Calculations on ordered Cd0.5Zn0.5S (Ima2) (ε_biax = -4.5% in the (100) plane) with r²SCAN yield a lattice constant a of 8.336 Å, a lattice constant b of 7.644 Å, a lattice constant c of 10.73 Å, a density of 4.701 g/cm³, a mean distance to the nearest neighbour of 2.348 Å and a shortest distance from S to its first shell of neighbours of 2.281 Å.
Calculations on MgCdZnO3 (magnesium cadmium zinc oxide) (P21) with r²SCAN yield a lattice constant a of 3.365 Å, a lattice constant b of 5.185 Å, a lattice constant c of 9.162 Å, a density of 5.285 g/cm³, a mean distance to the nearest neighbour of 2.007 Å and a β of the conventional cell of 100.6 °.
With PBE, we obtain for TiSi2O6 (C222) ([010] axis strained uniaxially by -1.6%) a lattice constant a of 5.189 Å, a lattice constant b of 9.343 Å, a lattice constant c of 5.905 Å, a density of 2.321 g/cm³, a mean distance to the nearest neighbour of 1.649 Å and a shortest distance from Ti to its first shell of neighbours of 1.812 Å.
With PBEsol, we obtain for HfTaN2 (hafnium tantalum nitride) (P-6m2) ([0001] axis strained uniaxially by +0.5%) a lattice constant a of 3.013 Å, a lattice constant c of 5.535 Å, a density of 14.78 g/cm³, a mean distance to the nearest neighbour of 2.209 Å, a shortest distance from N to its first shell of neighbours of 2.195 Å and a longest distance from N to its first shell of neighbours of 2.252 Å.